First-principles data

Calculations on the (11-20) surface of CoAg (space group P3m1) (4.0 Å film) with MACE-MPA-0 (machine-learned potential) yield a surface energy of 1.28 J/m^2.
Calculations on the (100) Sc2MnGe2 surface (space group P4/mbm, no. 127) (slab thickness = 13.0 Å) with HISS (remark: not the ground state; doubtful: it includes the strain energy of another functional's geometry) yield a surface energy of 1.56 J/m^2.
Calculations on the (100) CaIrNiP2 surface (space group I-4m2, no. 119) (slab thickness = 3.9 Å) with r²SCAN yield a surface energy of 1.05 J/m^2.
With PET-OMAD-S (machine-learned potential), we obtain for the (100) LaScPt2Zn surface (space group I-4m2, no. 119) (slab thickness = 8.1 Å) a surface energy of 1.14 J/m^2.
With HSE06, we obtain for the (100) La4CoBi2 surface (space group I4/mmm, no. 139) (slab thickness = 5.0 Å) (remark: doubtful: it includes the strain energy of another functional's geometry) a surface energy of 0.67 J/m^2.
Calculations on the (110) surface of V2Pt3 (space group I4/mmm) (5.7 Å film) with r²SCAN yield a surface energy of 2.64 J/m^2.
Calculations on the (100) SrCaTe4 surface (space group P4/nbm, no. 125) (slab thickness = 10.3 Å) with MACE-MPA-0 (machine-learned potential) yield a surface energy of 0.36 J/m^2.
With HSE06, we obtain for the (110) Ti3RuPd4 surface (space group P4/mmm, no. 123) (slab thickness = 4.5 Å) (remark: doubtful: it includes the strain energy of another functional's geometry) a surface energy of 1.82 J/m^2.
Calculations on the (100) surface of CsTiSeS2 (space group P-1) (21.5 Å film) with PBEsol yield a surface energy of 0.32 J/m^2.
With HSE06, we obtain for the (100) LaPdGeN surface (space group P4/nmm, no. 129) (slab thickness = 3.9 Å) (remark: doubtful: it includes the strain energy of another functional's geometry) a surface energy of 0.89 J/m^2.
With vdW-DF2, we obtain for the (11-20) Ni2CuAl4 surface (space group R3m, no. 160) (slab thickness = 5.5 Å) (remark: doubtful: it includes the strain energy of another functional's geometry) a surface energy of 0.85 J/m^2.
With HSE06, we obtain for the (11-20) surface of RbPdF6 (space group R-3m) (3.9 Å film) (remark: doubtful: it includes the strain energy of another functional's geometry) a surface energy of 0.05 J/m^2.
With r2SCAN+rVV10, we obtain for the (11-20) CsFeGaF6 surface (space group P312, no. 149) (slab thickness = 8.1 Å) (remark: doubtful: it includes the strain energy of another functional's geometry) a surface energy of 0.47 J/m^2.
Calculations on the (110) TiRu5Al4 surface (space group P4/mmm, no. 123) (slab thickness = 4.2 Å) with HISS (remark: doubtful: it includes the strain energy of another functional's geometry) yield a surface energy of 2.79 J/m^2.
Calculations on the (100) SrAu2SnS4 surface (space group I222, no. 23) (slab thickness = 6.5 Å) with PBEsol+D3(BJ) (remark: doubtful: it includes the strain energy of another functional's geometry) yield a surface energy of 0.72 J/m^2.
With PBEsol, we obtain for the (100) Cu2SiSe3 surface (space group Cmc2_1, no. 36) (slab thickness = 11.5 Å) a surface energy of 0.22 J/m^2.
Calculations on the (100) Ti2Zn5Si surface (space group Pbam, no. 55) (slab thickness = 8.2 Å) with MACE-MPA-0 (machine-learned potential) yield a surface energy of 1.70 J/m^2.
With PET-OMat-S (machine-learned potential), we obtain for the (110) HfAlC2 surface (space group P4/mmm, no. 123) (slab thickness = 13.5 Å) a surface energy of 1.12 J/m^2.
With LDA, we obtain for the (001) Cs2MoO2S2 surface (space group C2/c, no. 15) (slab thickness = 4.4 Å) a surface energy of 0.26 J/m^2.
With r²SCAN, we obtain for the (10-10) Rb2NaP surface (space group P6_3/mmc, no. 194) (slab thickness = 4.6 Å) a surface energy of 0.20 J/m^2.
Calculations on the (010) Cu2SiS3 surface (space group Fdd2, no. 43) (slab thickness = 16.5 Å) with PBEsol yield a surface energy of 0.47 J/m^2.
Calculations on a (10-10) slab of ReO3 (rhenium trioxide) (space group P6/mmm, no. 191) (slab thickness = 9.3 Å) with vdW-DF-cx (remark: doubtful: it includes the strain energy of another functional's geometry) yield a surface energy of 1.28 J/m^2.
Calculations on the (010) Mo2N3 surface (space group Cm, no. 8) (slab thickness = 12.8 Å) with PBEsol yield a surface energy of 2.56 J/m^2.
With LDA, we obtain for the (10-10) hexagonal sodium phosphide surface (slab thickness = 12.8 Å) (remark: doubtful: it includes the strain energy of another functional's geometry) a surface energy of 0.85 J/m^2.